First-principles data

## amorphous Si₃N₄ film surface with NH₂ and NH site densities of 4.3 and 4.3 nm⁻², respectively, reaction Mo(CO)6 → Mo(CO)5* + CO at a full inhibitor layer of 1,2,4-triazole (bound by triazole + NH2* → C2H2N3* + NH3; 3.4 per nm²), slab cell with a surface area of 1.16 nm²
r²SCAN+rVV10 results
remark: one patch of a glass that a learned potential made; the slab has a lower form
Bader charge of the reacting N atom at the transition state: -1.95 e
Bader charge of the reacting Mo atom at the transition state: 1.39 e
Bader charge of the reacting C atom at the transition state: 1.17 e

## clean W(110), reaction C5H7O2* + NH3 → Hacac + NH2* at a full inhibitor layer of acetylacetone (enol) (bound by Hacac → C5H7O2* + ½ H2; 2.7 per nm²), slab cell with a surface area of 1.48 nm²
r²SCAN+rVV10 results
Bader charge of the reacting N atom at the transition state: -1.29 e
Bader charge of the reacting H atom at the transition state: 0.54 e